First-principles data

compound; symmetry; case; theory; remark; result
vanadium carbide (VC); Fm-3m; (110) surface, 16.1 Å thick slab, relaxed (1×1) surface cell, cleaved between planes 1.47 Å apart, both surfaces terminated by V and C, V atom 1.45 Å below the topmost atom; r²SCAN; "r2SCAN probably overstates the clean faces' magnetism; the slab has begun to turn into another phase"; "outward displacement from the ideal bulk position 0.06 angstrom; displacement parallel to the surface from the ideal bulk site 0.00 angstrom; Bader effective charge Q 1.58 e; shortest V-C interatomic distance 2.059 angstrom"
interstitial B near the interface of HfO2/SiO2 on Si(001) (model 2); -; 0.0 Å into the amorphous SiO2 from interface 3, the second interface of SiO2 with HfO2, bonded to 2 O at charge +3, bonded to 2 Hf + 1 O at charge -1; r²SCAN; "one site in one model; shallow levels aren't counted; includes a wider rearrangement of the stack; the defect moves or rebonds away from this site; its depth differs with its charge"; charge state stable for all Fermi levels in the Si band gap 1 e
amorphous In-Zn mixed oxide with a molar In-to-Zn ratio of 1:5; -; O atom (neighbours Zn at 1.91 Å (which has 3 O), Zn at 1.93 Å (4 O), Zn at 2.02 Å (4 O), Zn at 2.03 Å (4 O)), non-defective cell, melt-quench realization 4, spectrum broadened by 1 eV, photon energies calibrated using the experimental ZnO peak; r2SCAN with half a core hole; "not checked against measurements; a learned potential made the glass"; "oxygen K-edge photoabsorption cross section at peak 1 of 2 0.90 Mb; O K-edge absorption cross section at the 2nd of 2 peaks 1.07 Mb"
bare C54-TiSi2(001); -; "N atom (in C2H6N; bonded to 2 C, and to Ti of the surface) of reacted ZrCp(NMe2)3 (split into C9H17N2Zr (on Si and Ti) and C2H6N (on Ti)), coverage 0.64 per nm²"; r2SCAN on r2SCAN+rVV10 geometries; "the thin slab distorts; the surface is metastable, as it has a lower form; other products may be lower"; "Bader charge on N in the ground state -1.26 e; final-state Bader charge of N, including the core-hole charge -1.21 e; core-hole-induced increase in the adsorbate's Bader electron count (overestimates CT) 0.63"
hexagonal lanthanum oxide; -; defect pair of Y on the La site and Al on the La site (YLa–AlLa), charge +1, spin 1/2, about C1 symmetry, nucleus: La with 7 O at 2.37 to 2.87 Å, 2.58 Å from the atom with the most spin; HSE06; "a lower, rearranged state exists; the isotropic part lacks core polarization"; "¹³⁹La Fermi contact hyperfine coupling -17.1 MHz; lanthanum-139 axial hyperfine parameter b (with A∥ = a + 2b) -1.51 MHz"
HfO2 (polar orthorhombic, No. 29) doped with Mg and Nb on 3.12% and 6.25% of the cation sites respectively; -; fully relaxed at zero stress, one Hf29Nb2MgO64 special quasirandom structure, uniform switching path that exchanges the polar and spacer layers; LDA; "the same calculation in r2SCAN+rVV10 missed its lab check; another path to the same state is lower; real films switch at far lower fields"; "E_c (intrinsic, max. path slope, forward) 19.2 MV/cm; backward intrinsic coercive field (maximum-slope estimate from the switching path) 18.9 MV/cm"
the aqueous oxidation of the In-As bond of In(OH)2(H2O)-AsH2 (a cluster model of InAs) by Cl2; -; 3 further explicit waters, etchant at 1 mol/L, multistep oxidation; LC-ωPBE-D3(BJ)/SMD//B3LYP-D4; "this method missed its lab check; the change with temperature is unreliable; another path, with a much lower barrier, may be taken instead; rough, as its top isn't a saddle; the metal has fewer neighbors than in many solids, so may react far more easily than its film; the metal may hold too few waters; ωB97M-V's barriers on metals are below measured ones"; log₁₀(k_TST/s⁻¹) per bond (80 °C, [etchant] = 1 M) 11.1
Cl/Si0.5Ge0.5(100)-(2×1) with two Cl per dimer, one on each atom; -; "O atom (bonded to 2 Si of the surface; O-surface Si 1.62 to 1.64 Å) of reacted O3 (split into 2 × O (on Si) and O (on Ge and Si)), surface coverage 0.82 nm⁻²"; HSE06 ΔSCF on r2SCAN+rVV10 geometries; "one random arrangement of the alloy; other products may be lower"; BE(O 1s) relative to E_vac of the surface prior to adsorption (single-line experimental calibration) 537.19 eV
zinc-blende GaAs; F-43m; O on As's site next to Si on Ga's site, charge 0, Cs symmetry; r²SCAN; -; "O-Si bond distance at the defect in the 64-site cell with one k-point 1.621 angstrom; total spin magnetic moment 0 μB"
amorphous HfO2 with a surface fluorine density of 6.7 nm⁻²; -; "O atom (bonded to H and C; donating an H bond to F) of intact adsorbed HCOOH, surface coverage 0.84 nm⁻²"; r2SCAN on r2SCAN+rVV10 geometries; "one small patch, and a learned potential made the glass; the surface is metastable, as it has a lower form; at best metastable, as a reacted form is lower; a bond of the surface opens; less sure, as electrons probably drifted into a level that the hole pulls down"; "final-state Bader charge of O, including the core-hole charge -0.71 e; core-hole-induced increase in the adsorbate's Bader electron count (overestimates CT) 0.23"
monoclinic ZrO2; P21/c; La on Zr's site next to a vacancy of O, charge -2, spin 1/2, on the O site with 3 Zr at a mean 2.09 Å, about C1 symmetry, nucleus: Zr with 6 O at 2.16 to 2.46 Å, with the most spin; DD-PBE0 on HSE06 geometries; "hardly checked against measurements for such a metal; the orbital term is left out, and may be large; the isotropic part lacks core polarization"; axial hyperfine parameter b of ⁹¹Zr (defined by A∥ = a + 2b) 12.6 MHz
InGaZnO4 (space group R3m) doped with 1.4×10²¹ cm⁻³ Re on 11.1% of the Ga sites; -; gallium and zinc occupying different crystal layers, neutral dopant superlattice, r2SCAN cell parameters of the undoped host, site symmetry m (C_s), SOC excluded; r²SCAN; "not checked against measurements; another form is close in energy, and other methods may prefer it; one dopant per cell can't show mixed charge states"; free carriers per dopant in the host bands 0.00
Si(100)-(2×1), with one H on each dimer atom, after adding 5.1 HCl per nm²; -; one impact of a neutral 25 eV Ar atom, at normal incidence onto a 0 K slab, aimed 0.1 Å from the highest Si, flight line 1.65 Å from Cl (1.1 Å above the top) and 0.10 Å from Si (at the top), depth below the top host atom, heights above it negative; r2SCAN molecular dynamics; one trajectory, not a mean; "projectile depth after 45.7 fs -1.40 angstrom; projectile depth after 69.9 fs -1.96 angstrom; projectile depth after 92.1 fs -2.57 angstrom"
clean Ge(100)-p(2×2) surface with asymmetric dimers; -; O atom (bonded to 2 O) of intact adsorbed O3, surface coverage 0.78 nm⁻²; HSE06 ΔSCF on r2SCAN+rVV10 geometries; "at best metastable, as a reacted form is lower; less sure, as electrons probably drifted into a level that the hole pulls down"; BE(O 1s) relative to E_vac of the surface prior to adsorption (single-line experimental calibration) 538.01 eV
2H-tungsten diselenide; -; defect pair of a W vacancy and O on the Se site (VW–OSe), 2H polytype, at the measured lattice, charge -1, Cs symmetry, atom: the defect's O, with 2 W as neighbours; r²SCAN; the ground state's spin is unsure; W–O–W bond angle 99 °
amorphous In-Ga-Zn-O (In:Ga:Zn = 2:1:3); -; "O atom (bonded to 1 In and 3 Zn; 3.17 Å from the defect) at an O vacancy holding one H (charge +1; as H on metal; the missing O was bonded to 3 In and 1 Zn; nearest metals In at 2.0 Å, In at 2.1 Å, Zn at 2.5 Å, In at 2.6 Å and Zn at 3.2 Å)"; r²SCAN; "such values missed their lab check; a learned potential made the glass"; "¹⁷O quadrupole coupling constant (C_Q) -2.65 MHz; asymmetry parameter η of the electric field gradient tensor 0.23"
ZrSiO4; I41/amd; interstitial Ru; r2SCAN with HSE06 band edges; "a lower state may be missing; less sure for a partly filled d or f shell; an unsure finite-size correction; the host's gap may be too narrow"; "(3+/2+) thermodynamic transition level above the valence band edge 1.81 eV; (3+/2+) thermodynamic transition level below the conduction band edge 4.63 eV"
the gas-phase ligand exchange RuF5 + Al(CH3)2Cl → RuClF4 + Al(CH3)2F; -; -; ωB97X-D3(BJ); -; "Ru-Cl distance (new bond, first product) 2.14 angstrom; first-product Mayer bond order for the newly created Ru–Cl bond 1.23; partial atomic charge (Hirshfeld) on Ru in product 1 0.91 e; r(Al–F) for the bond formed in the second product 1.67 angstrom; MBO of the newly formed Al–F bond in product 2 1.06; q_Hirshfeld(Al) in product 2 0.65 e"
GB diffusion of Re in the Σ5 (210)[001] symmetric tilt GB of fcc Rh; -; -; RPBE; "the same calculation in r2SCAN missed its lab check; not relaxed in its magnetic state"; "minimum activation energy over directions, referenced to bulk diffusion -2.15 eV; Q_gb − Q_v + E_seg (minimum over directions, E_seg < 0 for segregation) -2.24 eV"
amorphous In-Ga-Zn oxide (In:Ga:Zn = 5:1:3); -; "O atom (bonded to 2 In and 1 Ga; 3.53 Å from the defect) at an O vacancy holding one H (charge -1; as H on metal; the missing O was bonded to 4 In; nearest metals In at 1.8 Å, In at 1.9 Å, In at 2.1 Å, In at 2.8 Å and Ga at 3.7 Å)"; r²SCAN; "not checked against measurements; a learned potential made the glass; it may ionize in a larger cell; metals trap two of the electrons, and in HSE06 such forms are almost never as stable as charge +1; without the cell's charged background, about 0.2 eV higher per unit of positive charge; with the core hole its sign may differ"; "initial-state O 1s core-level binding energy shift relative to the O average in the defect-free film -0.10 eV; ΔE_B(O 1s, initial state) with respect to the same site in the defect-free cell -0.22 eV"
bare Cu(100); -; ordered monolayer of the carboxylic acid C12H25NO2 (R-COOH → RCOO* + ½ H2, R = 11-aminoundecyl); rev-vdW-DF2; this kind of calculation missed its lab check; surface coverage that minimizes the energy per molecule (out of 3.94, 4.51 and 5.26) 5.26 molecules/nm²
reactant complex of the gas-phase protolysis MoCp2Cl2 + N2H4 → Mo(NH2NH)CpCl2 + CpH; -; in the singlet electronic state; PBE0-D3(BJ)//ωB97X-D3(BJ); not checked against measurements; enthalpy at 298 K with respect to the infinitely separated reactants -36.3 kJ mol⁻¹
β-phase Si3N4 (0001) surface with areal densities of 6.0 NH2/nm² and 6.0 NH/nm²; -; those unreacted N-H bonds that were held in place (16 per cell) around the step N-HfCl3* + NH3 → N-HfCl2(NH2)* + HCl (earlier: HfCl4 binds at N-H and loses Cl as HCl), 1.5 nm² surface cell; finite-field PBEsol; "not checked against measurements; each bond is taken as a local mode"; ΣI_IR of their stretches (before the step, E ∥ surface normal) 112 km/mol
HCl-mediated splitting of the Hf–O bond in the HfF3-OSi(OH)3 cluster model of hafnium silicate in aqueous media; -; 1 M pre-complexed etchant, +3 explicit H2O, new metal-ligand bond forms first; ωB97M-V/C-PCM//B3LYP-D4; "this method missed its lab check; includes the metal's uptake of water; the metal may hold too few waters; forms with a further bridge, which can be much lower, were left out"; "ΔG of the reactant complex vs. separated reactants (25 °C) -111.5 kJ mol⁻¹; free energy of the Hf–Cl bond-forming transition state TS1 relative to the isolated reactants at 25 °C -68.3 kJ mol⁻¹; ΔG(INT1) at 25 °C relative to separated reactants (scissile bond intact, incoming non-water ligand coordinated to the metal) -107.0 kJ mol⁻¹; G(INT2) − G(separated reactants) at 25 °C (bond intact, new non-aqua ligand on the metal) -109.9 kJ mol⁻¹; free energy of the third transition state (Hf-O bond breaking) with respect to the isolated reactants at 25 °C -100.5 kJ mol⁻¹"
amorphous InGaZnO4 with 6.9 OH per nm²; -; "band of the bend of OH bonded to Ga and In (the higher in wavenumber of 2 such; one mode per cell) at the reacting site before the step O-H* + O-SiMe2(NMe2)* → (O)2SiMe2* + HNMe2 (earlier: SiMe2(NMe2)2 binds at O-H and loses NMe2 as HNMe2), 1.2 nm² cell"; PBEsol; "not checked against measurements; one small patch, and a learned potential made the glass; rough, from few k-points"; IR intensity per cell summed over both in-plane directions 77 km/mol
amorphous In-Ga-Zn-O (In:Ga:Zn = 10:1:1); -; "In atom (bonded to 6 O; 3.26 Å from the defect) at interstitial H (charge +1; as a hydroxyl; nearest metals In at 2.6 Å, In at 2.6 Å, Zn at 2.7 Å, In at 2.8 Å and In at 3.3 Å)"; r²SCAN; "such values missed their lab check, which had only other elements; a learned potential made the glass"; "¹¹⁵In quadrupolar coupling constant C_Q -218 MHz; asymmetry parameter η of the electric field gradient tensor 0.74"
As–As bonded As dangling bond with two further Ga back-bonds, close to the Al2O3-on-As-terminated GaAs(001) interface; -; 1.6 Å into the GaAs from interface 2, the lower As-terminated (001) face of GaAs against Al2O3, total charge 0, reaction: As-H → H in one of that atom's back bonds; r2SCAN + transition-state theory with a kT/h prefactor; "one path at one site in one model; the bonds that change differ from those named; not checked against measurements"; "log10(k_rev/s⁻¹) with zero-point energy correction at 125 °C 0.1; log10(k_rev/s⁻¹) with zero-point energy correction at 400 °C 5.5"
As-doped CdTe (F-43m, 2.3×10²⁰ cm⁻³, 1.56% of Te sites substituted); -; ordered doping with neutral centers, lattice parameters constrained to undoped r2SCAN+rVV10 values, excluding spin-orbit coupling; LAK on r2SCAN geometries; not checked against measurements; "relative band velocity at E_F (doped/undoped, with the dopant-array band-folding correction) 0.93; unfolded spectral weight at the Fermi level 85 %; contribution of arsenic orbitals to the band on the Fermi surface (FS) 5.8 %; host band weight on the substitution site before doping (at the Fermi surface) 1.3 %"
bare Mo(110) surface; -; "band of the up-and-down vibration of H bonded to three Mo (mixed with the in-plane vibration of H bonded to three Mo; the higher in wavenumber of 2 such; one mode per cell) at the reacting site after the step SiH3* → SiH2* + H* (earlier: SiH4 dissociates at its bond to H), 1.1 nm² surface cell"; r2SCAN+rVV10; the product may have lower forms; share of the assigned vibration in the band 65 %
hafnium disulfide (HfS2); P-3m1; 1T, tensile strain along [10-10] with all other stresses allowed to relax; r2SCAN+rVV10; -; Hf-S bond length (most elongated bond of this type) under a tensile strain of 12.5% 2.688 angstrom
α-cristobalite SiO2(101) with a single-silanol density of 4.9 nm⁻²; -; "band of the O-H stretch of weakly hydrogen-bonded OH bonded to Si (the lower in wavenumber of 2 such; one mode per cell) at the reacting site before the step O-H* + HfCp(NMe2)3 → O-Hf(NMe2)3* + CpH, 1.6 nm² surface cell"; r2SCAN+rVV10; not checked against measurements; IR band intensity per simulation cell (electric field along the surface normal) 18 km/mol
anatase TiO2; I41/amd; Zn on Ti's site, net spin 1 μB at charge +1 and 0 μB at charge 0; r²SCAN; the same atoms are lower as another defect; "mass-weighted lattice relaxation ΔQ between the +1 and 0 charge states 2.31 amu^½ Å; largest single-atom relaxation between charge states +1 and 0 0.18 angstrom"